According to r²SCAN, Cu4MnSe4 (space group I-42m) has an E$_{form}$ of -0.3 eV atom⁻¹.
At the r²SCAN level, Co$_2$MgSc$_3$ (space group P4/mmm) shows a site magnetic moment (max.) of 1.32 Bohr magnetons, a saturation magnetization of 0.11 T, an abs(P(E$_F$)) of 86 % and an energy advantage of parallel spin alignment over the best alternative arrangement of 12 meV per magnetic atom.
At the r²SCAN level, the (100) surface of Sc3ZnN (space group Imma) shows a surface energy γ of 1.8 J/m².
At the HSE06 level, BaSi7P10 (space group P1) shows a computed minimum direct band gap of 1.49 eV and a computed E$_g$^SOC of 1.38 eV.
According to HSE06, Ho$_3$O$_4$Cl (space group Cmcm) (remark: 4f levels left out) has a computed minimum direct band gap of 5.66 eV.
At the r²SCAN level, NiFe$_4$ (space group Fmmm) shows a net magnetization of 2.3 Bohr magnetons per atom. In the lab, Fe0.8Ni0.2 (alloy) shows a saturation moment per atom of 2.22 μB.
At the r²SCAN level, FeMnSi$_2$ (space group P2$_1$) shows a mean atomic volume of 11 Å^3/atom.
According to PBEsol+DMFT at 600 K with a fixed double counting, molybdenum iron boride (space group P4/mbm) has a magnetic-ion PDOS normalized to the total DOS at the poorer DMFT gap edge (0 when the gap is absent or determined by a wide band) of 0.00 %.
At the diffusion Monte Carlo on cohesion (with LDA's fixed nodes) level, MgSr$_3$Sb$_2$O$_9$ (space group P-3m1) shows an atomisation energy per atom calculated with diffusion QMC of 5.07 eV atom⁻¹.
According to r²SCAN, SmRh₂Ge₂ (space group I4/mmm, no. 139) has a modulus of rigidity of 73 GPa and an E of 187 GPa.
At the r2SCAN+rVV10 level, AlCd$_2$AgTe$_4$ (space group I-42m) shows a mass density of 5.58 g/cm³, a formation energy with respect to competing phases of 1 meV/atom and a cohesive energy (E$_{coh}$) of 2.91 eV atom⁻¹.
According to AFQMC on cohesion (against r2SCAN), CaSr$_2$F$_6$ (space group I4/mmm) has an AFQMC correction to E$_{coh}$ of -0.09 eV atom⁻¹.
At the r2SCAN+rVV10 level, InHgAsSe (space group P-4m2) shows a net magnetization of 0.0 Bohr magnetons per atom.
According to r2SCAN+U, Ni$_2$CsF$_6$ (space group Fd-3m) has an incompressibility of 69 GPa.
At the r²SCAN level, thorium monosilicide (space group Fm-3m) shows a mass density of 7.80 g/cm³, a cohesive energy (E$_{coh}$) of 6.01 eV atom⁻¹ and a density of states at the Fermi level of 0.267 per eV per atom. Measurements on ThSi (B27, Pnma) find a density of 9.03 g/cm³ (calculated from lattice constants, X-ray).
According to r²SCAN, Ba2MgB6O12 (space group R-3) has an incompressibility of 68 GPa.